Sr2ScRuO6 (space group C2/m), (100) surface
functional: band alignment (HSE06, as a correction to r²SCAN+rVV10)
remark: from the mean of two faces 1.8 eV apart; about 1.6 eV more on a face of like energy
HSE06 valence band offset (hole barrier) from InP at the most stable surface: -0.18 eV

monoclinic LaTaO<sub>4</sub>
functional: DFT-HSE06
minimum direct CB1–CB2 splitting near the CBM (HSE06, up to 5 eV): 0.00 eV